DFT results

Task: estimate the r2SCAN+rVV10 result for RbCs<sub>2</sub>BAs<sub>2</sub> (No. 15).
Answer: electron m* at 11° relative to [10−1] 0.37 mₑ, electron m* at 10° relative to [101] 0.62 mₑ and effective electron mass in the b direction 1.7 mₑ

Q: What does r2SCAN+rVV10 give for Cu<sub>3</sub>TaPo<sub>2</sub>Se<sub>2</sub> (No. 35)?
A: The a-axis electron effective mass is 0.58 mₑ, the effective electron mass in the b direction is 0.93 mₑ and the m<sub>e</sub>* along c is 2.1 mₑ.

Q: What does r2SCAN meta-GGA give for MgCrPuO6 (P2_1/c, No. 14)?
A: The electron effective mass along [10−1] is 6.8 mₑ, the conduction-band effective mass 27° off the bc-plane normal is 18 mₑ and the effective electron mass in the b direction is 25 mₑ.

Task: estimate the r2SCAN+rVV10 result for K4EuP2S8 (Ibam).
Answer: m<sub>e</sub>* along c 3.5 mₑ, a-axis electron effective mass 4.0 mₑ and effective electron mass in the b direction 12 mₑ

Task: estimate the r2SCAN meta-GGA result for Sr<sub>2</sub>GaTaO<sub>6</sub> (strontium gallium tantalate) (No. 12).
Answer: effective electron mass in the b direction 1.2 mₑ, m<sub>e</sub>* along c 1.4 mₑ and conduction-band effective mass along the bc-plane normal 3.4 mₑ

Task: estimate the r2SCAN meta-GGA result for Li2NbOF5 (C2).
Answer: m<sub>e</sub>* along c 8.2 mₑ

Q: What does r2SCAN+rVV10 give for SrNaBr<sub>2</sub>Cl (No. 63)?
A: The a-axis electron effective mass is 0.34 mₑ, the m<sub>e</sub>* along c is 0.43 mₑ and the effective electron mass in the b direction is 0.47 mₑ.

Task: estimate the r2SCAN+rVV10 result for CsGeTaS5 (P-1).
Answer: electron effective mass in a direction tilted 4 degrees from the a axis 0.22 mₑ and electron effective mass at 18° from the normal to the ac plane 1.3 mₑ

Task: estimate the r2SCAN meta-GGA result for Ru<sub>3</sub>PbNa<sub>2</sub>O<sub>8</sub> (No. 160).
Answer: electron effective mass in the ab plane 26 mₑ and m<sub>e</sub>* along c 47 mₑ

Task: estimate the r2SCAN+rVV10 result for CdTlRbCl<sub>6</sub> (No. 149).
Answer: electron effective mass in the ab plane 1.2 mₑ and m<sub>e</sub>* along c 1.1 mₑ

Task: estimate the r2SCAN meta-GGA result for LiCuPdCl6 (P42nm).
Answer: electron effective mass in the ab plane 0.52 mₑ and m<sub>e</sub>* along c 33 mₑ

Task: estimate the r2SCAN+rVV10 result for Ge2SeS (P21/m).
Answer: electron effective mass at 2° from the c axis 0.22 mₑ, conduction-band effective mass 2° off the bc-plane normal 0.50 mₑ and effective electron mass in the b direction 0.80 mₑ

Task: estimate the r2SCAN+U result for Mo<sub>3</sub>FrO<sub>8</sub> (No. 164).
Answer: electron effective mass in the ab plane 1.8 mₑ and m<sub>e</sub>* along c 22 mₑ

Task: estimate the r2SCAN meta-GGA result for Ho<sub>3</sub>Li<sub>4</sub>SbSe<sub>8</sub> (No. 166).
Answer: electron effective mass in the ab plane 0.50 mₑ and m<sub>e</sub>* along c 0.74 mₑ

Q: What does r2SCAN meta-GGA give for Ba2CaC6O6N6 (R-3)?
A: The electron effective mass in the ab plane is 3.2 mₑ and the m<sub>e</sub>* along c is 3.5 mₑ.

Task: estimate the r2SCAN+U result for VP2O7 (Fdd2).
Answer: m<sub>e</sub>* along c 2.6 mₑ